With r2SCAN with HSE06 band edges, we obtain for a N atom occupying an O lattice site in 2H delafossite AgAlO2 (in equilibrium with the phases into which the crystal would decompose) a defect formation energy at mid-gap of 5.02 eV.
Calculations on AgGaP2S6 in C2 with r2SCAN+rVV10 yield an energy per unit area required to peel a layer from the bulk of 16.8 meV Å⁻², an exfoliation energy per atom of 53 meV/atom, a depth of the monolayer valence band maximum below the vacuum level of 6.04 eV and a monolayer electron affinity χ of 4.32 eV.
With r2SCAN, we obtain for the (110) surface of L12 TiAl3 in Pm-3m (ending in half a plane of Al over TiAl) a tensile surface stress τ averaged over in-plane directions of 1.7 N/m.
With r2SCAN with HSE06 band edges, we obtain for Si vacancy in Mg3Si6P8 in P4332 (in the growth that favours it most) (remark: further charges may be stable) a formation energy at the VBM for charge state +2 of 0.55 eV, a formation energy at the VBM for charge state +1 of 0.94 eV, a formation energy at the VBM for charge state 0 of 1.75 eV, a formation energy at the VBM for charge state -1 of 4.05 eV, a formation energy at the VBM for charge state -2 of 5.86 eV and a formation energy at the VBM for charge state -3 of 8.88 eV.
Calculations on As2Ge3P in C2/m with r2SCAN+rVV10 yield a volume per atom of 22.8 Å³ per atom.
With r2SCAN with HSE06 band edges, we obtain for interstitial O in pseudowollastonite-type BaGeO3 (in the growth that favours it most) a defect formation energy at mid-gap of 2.24 eV.
Calculations on diffusion of interstitial Sb in SeZn (+1 charge state) with RPA+ on r2SCAN's orbitals (remark: this method missed its lab check) yield an activation energy for 3D migration of 0.69 eV.
With r2SCAN, we obtain for the (011) surface of CaGeSiO5 in C2/c (ending in O over 2 O and CaO, from the bulk band edges) an ionization potential of 7.30 eV.
With PBE0, we obtain for the vacancy-H pair (v_{Hf}–H_{i}) in HfO4Zr in Pc (an ordered alloy) (remark: the host may rearrange around v_Hf–H_i(+1); the host may rearrange around v_Hf–H_i(0)) a trap level Et − Ev (+1/0) of 1.75 eV.
Calculations on diffusion of interstitial Cu in CdCu2Se3SiTe in Cm (ion charge: 1, path: the easiest that leads in all three directions) with r2SCAN on a learned potential's paths yield an energy barrier for 3D migration of 0.32 eV.
With r2SCAN+rVV10, we obtain for the Cr2Te4Zn (111) surface in Fd-3m (a half-occupied layer of Cr termination above Zn) an outward displacement of the outermost Cr atoms relative to the slab centre of -0.26 Å.
With r2SCAN, we obtain for the PdScSi (101) surface in Pnma (ScSi termination above Sc) an outward displacement of the outermost Sc atoms relative to the slab centre of -0.12 Å and an outward displacement of the outermost Si atoms relative to the slab centre of -0.26 Å.
Calculations on F on Se's site in Rb2Sb2Se3S in P1 (site 1a at 0.8 0.63 0.46) with HSE06 yield a trap level Et − Ev (+1/-1) of 1.56 eV and a trap depth Ec − Et (+1/-1) of 0.58 eV.
With r2SCAN+rVV10, we obtain for ThICl3 in C2/m a volume per atom of 30.6 Å³ per atom.
With r2SCAN+U, we obtain for the (10-1) surface of Ga2V2O7 in C2/c (ending in 2 O over V (out of GaV), Ga (out of GaV) and O) an outward displacement of the outermost O atoms relative to the slab centre of 0.31 Å.
With r2SCAN, we obtain for the BRh2 (100) surface in Pnma (B termination above Rh) a specific surface energy of 2.01 J m⁻².
Calculations on antisite S on the Te sublattice in SSb2Te2 in R-3m (in the growth that favours it most) with r2SCAN+rVV10 with HSE06 band edges yield a defect formation energy at mid-gap of 0.27 eV.
With r2SCAN, we obtain for the Cr2P (10-10) surface in P-62m (Cr termination above P) an electron work function of 4.49 eV.
Calculations on a missing As atom in AsGePZn in Cc with r2SCAN with HSE06 band edges (remark: further charges may be stable) yield an emission linewidth at 300 K for electron capture by the 0 charge state of 0.25 eV.
With RPA+ on r2SCAN's orbitals, we obtain for diffusion of interstitial Cr in InP (+1 charge state, unpaired electrons: 5) an activation energy for 3D migration of 0.73 eV.
With HSE06, we obtain for C on Si's site next to Ga on Si's site in alpha-quartz SiO2 in P3221 (remark: shallow levels aren't counted) a lowest charge at which the defect is stable of -1 e.
With r2SCAN+rVV10, we obtain for the AgCdCuSiTe4 (001) surface in I-4 (a half-occupied layer of AgCu termination above 2 Te) an average surface energy of 0.52 J m⁻² and an isotropic part of the mean tensile surface stress of 0.2 N/m.
With r2SCAN+rVV10 with HSE06 band edges, we obtain for a missing Sn atom in S3Sn2Te in C2/m (site 4i at 0.25 0 0.5) a trap level Et − Ev (+2/+1) of 0.60 eV, a trap depth Ec − Et (+2/+1) of 0.46 eV, a trap level Et − Ev (+1/0) of 0.95 eV and a trap depth Ec − Et (+1/0) of 0.10 eV.
Calculations on the C2N7PtSr6 (110) surface in P2_12_12 (2 Sr termination above N, C, Sr, N, 2 N, N, Sr, C, N, 2 Sr, Sr, N, Sr, N and N) with r2SCAN yield an electron work function of 2.46 eV.